| Formula | Space group | System | Theory | Remark | Result |
|---|---|---|---|---|---|
| K3In2Br5 | I4/mmm | - | rSCAN | - | reciprocal of the direction-averaged inverse hole effective mass 0.443 m0 |
| MnIrCoSn | F-43m | -2% uniaxial strain along [110] | r2SCAN | - | density of states N(E) averaged over approximately EF ± 0.2 eV 0.270 states/eV per atom; Fermi-surface average of vF 6.497 10⁵ m/s; electron spin polarization in an energy window around EF 61.06 %; largest on-site spin moment 3.642 μB |
| C3H2F6O4S2 | P21 | at 2 GPa | sX-LDA | - | theoretical band gap 7.0 eV |
| BaTaNO2 | Imma | - | revM06 | - | theoretical lowest direct bandgap 3.107 eV |
| Al6Si5 | R-3c | - | PBEsol | - | reciprocal of the direction-averaged inverse hole effective mass 0.342 m0 |
| BaMg2Si2O7 | C2/c | ε = +2% along [100], all other strain components zero | r2SCAN+D3(BJ)-ATM+SOC | - | theoretical band gap 5.4 eV |
| Rb2SnSb2 | Ibam | - | BEEF-vdW | - | electron band mass 1.36 m0 |
| Heusler MnNi2Sb | Fm-3m | - | r2SCAN | - | density of states N(E) averaged over approximately EF ± 0.2 eV 0.491 states/eV per atom; Fermi-surface average of vF 4.840 10⁵ m/s; electron spin polarization in an energy window around EF -14.59 %; isotropic shear modulus μ (Hill approximation) 30.35 GPa; E_Hill 85.24 GPa; C11 155.5 GPa |
| Rb2ScSbS4 | P2/m | - | PBEsol | - | V/N 25 A^3/atom |
| Cs2SnIClBr2 | Pm | - | PET-OMat-S (machine-learned potential) | - | V/N 49 A^3/atom |
| Pt2Cu4Al | C2/m | at the lattice parameters of Co2Cu4Al | r2SCAN | - | density of states N(E) averaged over approximately EF ± 0.2 eV 0.309 states/eV per atom |
| AuAlSiO4 | I-4 | - | LDA | doubtful: it includes the strain energy of another functional's geometry | E_f -2.4 eV atom⁻¹ |